DFT results

* (110)-oriented rutile TiO2 with a bare surface, reaction Ti(tfac)4* + 4 H* (on O) → Ti vacancy holding 4 H + Ti(tfac)4(g) (tfac = trifluoroacetylacetonate) at a top Ti atom (originally bonded to 5 O), 1.15 nm^2 surface supercell: r2SCAN+rVV10 (remark: not checked against measurements; crowded by its periodic images; sensitive to the slab's thickness) energy to desorb the etch product 3.05 eV
* ScF3(100) at its fivefold site, reaction Sc(NH2)3* → Sc vacancy + Sc(NH2)3(g) at a top Sc atom (originally bonded to 5 F), 1.62 nm² cell: HSE06-D3(BJ)//r2SCAN+rVV10 (remark: not checked against measurements; a state may be metastable; includes a rearrangement of the surface; the vacancy's form may be peculiar to r2SCAN+rVV10) energy to desorb the etch product 6.18 eV
* SnF4(001), reaction Sn(Me2amd)3* + F* → Sn vacancy + SnF(Me2amd)3(g) (Me2amd = N,N'-dimethylacetamidinate) at a top Sn atom (originally bonded to 6 F), 1.65 nm^2 surface supercell: RPBE//r2SCAN+rVV10 (remark: not checked against measurements; a state may be metastable) energy to desorb the etch product 0.98 eV
* BaF2(111), reaction Ba(Me2amd)2* → Ba vacancy + Ba(Me2amd)2(g) (Me2amd = N,N'-dimethylacetamidinate) at a top Ba atom (originally bonded to 7 F), 1.48 nm^2 surface supercell: rev-vdW-DF2//r2SCAN+rVV10 (remark: not checked against measurements) energy to desorb the etch product 4.36 eV
* SrF2(111), reaction Sr(NMe2)* + F* → Sr vacancy + SrF(NMe2)(g) at a top Sr atom (originally bonded to 7 F), 1.29 nm^2 surface supercell: ωB97M-V//r2SCAN+rVV10 (remark: not checked against measurements) energy to desorb the etch product 6.36 eV
* CuCl2(001), reaction Cu(NH2)2* → Cu vacancy + Cu(NH2)2(g) at a top Cu atom (originally bonded to 4 Cl), 1.67 nm^2 surface supercell: HSE06-D3(BJ)//r2SCAN+rVV10 (remark: not checked against measurements; a lower magnetic state may exist; another spin state is close in energy; its electronic state is in doubt) energy to desorb the etch product 3.84 eV
* fluorinated monoclinic ZrO2(-111), with 18.0 F per nm², reaction Zr(SCH3)4* → Zr vacancy + Zr(SCH3)4(g) at a top Zr atom (originally bonded to 6 F; already out on the surface, 6.4 Å from its lattice site), in a rebuilt form of the surface, 1.33 nm² cell: ωB97M-V//r2SCAN+rVV10 (remark: not checked against measurements; a state may be metastable; includes a rearrangement of the surface; the surface has many rebuilt forms, and lower ones may exist; the surface is metastable, as it has a lower form) energy to desorb the etch product 3.84 eV
* 5-fold site on the CrF3(01-12) surface, reaction Cr(CH3)2* + F* → Cr vacancy + CrF(CH3)2(g) at a top Cr atom (originally bonded to 5 F), 1.27 nm^2 surface supercell: HSE06-D3(BJ)//r2SCAN+rVV10 (remark: not checked against measurements; a state may be metastable; includes a rearrangement of the surface) energy to desorb the etch product 3.88 eV
* bare amorphous Al2O3, reaction AlCl3(CO)* + 3 H* (on O) → Al vacancy holding 3 H + AlCl3(CO)(g) at a top Al atom (originally bonded to 3 O), 1.11 nm² cell: HSE06-D3(BJ)//r2SCAN+rVV10 (remark: not checked against measurements; a state may be metastable; one patch of a glass that a learned potential made) energy to desorb the etch product 2.93 eV
* LaCl3(10-10), reaction La(C2H5)3* → La vacancy + La(C2H5)3(g) at a top La atom (originally bonded to 8 Cl), 1.96 nm^2 surface supercell: rev-vdW-DF2//r2SCAN+rVV10 (remark: not checked against measurements) energy to desorb the etch product 3.60 eV
* 6-coordinate surface site on α-AlF3(01-12), reaction Al(acnac)2* + F* → Al vacancy + AlF(acnac)2(g) (acnac = 4-iminopent-2-en-2-olate) at a top Al atom (originally bonded to 6 F), 1.92 nm^2 surface supercell: ωB97M-V//r2SCAN+rVV10 (remark: not checked against measurements; a state may be metastable) energy to desorb the etch product 5.87 eV
* bare (010) surface of β-Ga2O3, reaction GaCl3(NMe3)* + 3 H* (on O) → Ga vacancy holding 3 H + GaCl3(NMe3)(g) at a top Ga atom (originally bonded to 3 O), 1.37 nm^2 surface supercell: RPBE//r2SCAN+rVV10 (remark: not checked against measurements; a state may be metastable; the surface is metastable, as it has a lower form) energy to desorb the etch product 0.63 eV